Calculated properties

CoSi2 (cobalt disilicide), open ledge with line direction [11-2] on the (111)-oriented surface, structure fluorite, unreconstructed, step height 1 layer
functional: DFT-PBEsol
remark: not checked against measurements; not resolved from the numerical error
step-step repulsion coefficient A (in an energy per length of A/w² for terraces of width w): 411 meV Å

TiN in Fm-3m, A step (close-packed, with a square microfacet) on the N-ended (111) surface, unreconstructed, one layer high
functional: LDA on rescaled PBEsol geometries
remark: not checked against measurements; the unreconstructed terrace may be unstable against steps; fitted to a few narrow terraces
step-step repulsion coefficient A (in an energy per length of A/w² for terraces of width w): 1991 meV Å